Simulation summary

substitutional fluorine impurity (F_O) in amorphous In-Ga-Zn-O of composition In:Ga:Zn = 1:1:4, at an O site originally bonded to Ga at 1.85 Å, Ga at 1.85 Å, Zn at 1.92 Å by DFT-r2SCAN (remark: a learned potential made the glass; not checked against measurements; one site in one model) → Fermi level, counted upwards from the conduction band minimum, at which the ion takes two electrons and parts into a neutral O vacancy and a distant ion (charge +1) 0.82 eV
initially clean Ge(100)-p(2×2) (asymmetric dimers) with 3.1 O/nm² added, recoil ejection of Ge from the surface, kick along the outward normal to the Ge atom, which has 1 Ge-Ge and 3 Ge-O bonds to the surface and is outermost, 1.28 nm² cell at 0 K, one trajectory after a recoil of 4.322 eV, the departing fragment being the kicked atoms with any ligands that hung on them, less any that have broken away by r²SCAN molecular dynamics (remark: may be off, as the trajectory didn't conserve energy well) → kinetic energy of the departing fragment along the normal (at 16.39 fs) 3.30 eV, kinetic energy of the departing fragment along the normal (at 34.39 fs) 2.08 eV, kinetic energy of the departing fragment along the normal (at 58.39 fs) 1.40 eV, kinetic energy of the departing fragment along the normal (at 88.39 fs) 0.97 eV, kinetic energy of the departing fragment along the normal (at 124.39 fs) 0.64 eV, kinetic energy of the departing fragment along the normal (at 169.39 fs) 0.36 eV
aqueous [Zr(C9H6NO)(OH)(H2O)4]²⁺, distorted pentagonal bipyramidal, singlet, ligand bound by 1 phenolic O and 1 ring N; ligand, in any protonation state: 8-hydroxyquinolinate by ωB97M-V/SMD//B3LYP-D4 with no outer waters → Wiberg bond order from Zr to the ligand's phenolic O 0.68, Wiberg bond order from Zr to the ligand's ring N 0.41, Wiberg bond order from Zr to hydroxide 1.10, lowest Wiberg bond order from Zr to water 0.32, highest Wiberg bond order from Zr to water 0.37
amorphous phase of In-Ga-Zn-O with 5:1:3 cation stoichiometry, Zn atom (bonded to 4 O; 3.90 Å from the defect) at an O vacancy holding one H (charge +1; as H on metal; the missing O was bonded to 4 In; nearest metals In at 2.0 Å, In at 2.0 Å, In at 2.3 Å, In at 3.6 Å and In at 3.6 Å) by HSE06 on r²SCAN geometries (remark: such values missed their lab check; a learned potential made the glass) → quadrupole coupling C_Q of ⁶⁷Zn 14.7 MHz
nitrogen ingress at the Co/Si-terminated (100) face of CoSi, the most weakly bound atom of an adsorbed layer of 5.1 N atoms/nm² (4 per cell), with the others left on the surface, from its most stable site on the surface to that up to 2.15 Å deep by BEEF-vdW + harmonic transition-state theory on rescaled rev-vdW-DF2 geometries and vibrations (remark: not checked against measurements; metastable, as a structure with two adatoms bonded lies lower; the saddle leads to a state with a displaced host atom) → log10 of the rate constant in s⁻¹ (200 °C) 4.2, log10 of the rate constant in s⁻¹ (300 °C) 5.8, log10 of the rate constant in s⁻¹ (400 °C) 6.9
a single Y adatom on Hf(0001) by r²SCAN+rVV10 (remark: this method missed its lab check on barriers; the slab's magnetism may be an artefact) → hopping diffusion barrier in the easiest direction 0.029 eV
bare β-Ga2O3(010), surface Ga atom (bonded to 5 O; 1.7 Å below the adsorbate-free surface's top heavy atom) beside reacted SiHMe3 (split into C3H9Si (on O) and H (on Ga)), coverage 0.73 per nm² by HSE06 ΔSCF on r²SCAN+rVV10 geometries (remark: its lab check passed, but had no case like this; the surface is metastable, as it has a lower form; other products may be lower) → core-level Ga 2p3/2 binding-energy shift (relative to the substrate's own line) 0.05 eV
bare Si(100), with buckled dimers (p(2×2)), C atom (bonded to 3 H and C; one of 4 alike) of intact adsorbed SiH2(NEt2)2, coverage 0.42 per nm² by PBEsol ΔSCF on r²SCAN+rVV10 geometries (remark: not checked against measurements; partly dissociated, with a bond stretched by over 18%; at best metastable, as a reacted form is lower) → core-level C 1s binding-energy shift (relative to C bonded to 3 H and C in gaseous SiH2(NEt2)2) -0.21 eV
carbon interstitial (C_i) in the vicinity of the Al2O3–4H-SiC(0001) interface, 1.7 Å into the amorphous Al2O3 from interface 2, the C face, (000-1), of 4H-SiC against Al2O3, bonded to 1 Al + 2 O at charge 0, bonded to 2 Al + 1 O at charge -4, Fermi level at the VBM of 4H-SiC, against graphite by DFT-r2SCAN (remark: one site in one model; includes a wider rearrangement of the stack; not converged with the cell's size; not checked against measurements) → formation energy (charge 0) 2.33 eV
amorphous indium-gallium oxide (2:1 In:Ga), O atom (bonded to 4 In and 1 Ga; 2.86 Å from the defect) at an O vacancy holding one H (charge +1; as H on metal; the missing O was bonded to 4 In; nearest metals In at 2.0 Å, In at 2.2 Å, In at 2.3 Å, In at 2.6 Å and In at 3.6 Å) by HSE06 on r²SCAN geometries (remark: such values missed their lab check; a learned potential made the glass; the sign means little, as η is near 1) → quadrupole coupling C_Q of ¹⁷O 0.70 MHz
amorphous In-Zn oxide (In:Zn = 1:1), Zn atom (bonded to 4 O at 1.91 to 2.10 Å), defect-free, quenched sample 7 by HSE06 on r²SCAN geometries (remark: such values missed their lab check; a learned potential made the glass) → quadrupole coupling C_Q of ⁶⁷Zn 25.4 MHz
the reaction CH2* → CH* + H* on Al-terminated NiAl(100) by harmonic transition-state theory on r²SCAN+rVV10//rev-vdW-DF2 (remark: the same calculation in rev-vdW-DF2 missed its lab check on barriers) → log10 of the forward rate constant in s⁻¹ (200 °C) -3.5, log10 of the forward rate constant in s⁻¹ (300 °C) -0.5, log10 of the forward rate constant in s⁻¹ (400 °C) 1.6, log10 of the backward rate constant in s⁻¹ (300 °C, per site at unit coverages) -1.7